Computed values

* MgS3Zn2 (P3m1, no. 156), (0001)-plane biaxial strain: +1%, cell clamped out of plane: GGA-PBEsol (remark: without LO-TO splitting) maximum zone-center phonon frequency (no LO-TO splitting) 370 cm-1
* ordered Mg0.5Cd0.25Hg0.25Te (Pm, no. 6): GGA-PBEsol hole conductivity effective mass (directional harmonic mean) 0.269 m0, Voigt–Reuss–Hill shear modulus 9.22 GPa, Hill-averaged Young's modulus 24.03 GPa, maximum phonon frequency at Γ (simulation cell) 265.2 cm-1, E_mix (ref. MgCdTe2 and MgHgTe2, both Amm2) -0.021 meV atom⁻¹, Poisson's ratio (Voigt–Reuss–Hill average) 0.304
* AsLu2Te (R-3m, no. 166): GGA-PBEsol (remark: without LO-TO splitting) maximum zone-center phonon frequency (no LO-TO splitting) 206 cm-1
* Br3Te (Cm, no. 8), under 0.5 GPa pressure: optB88-vdW lowest zone-centre optic mode frequency (negative when imaginary) 34.18 cm-1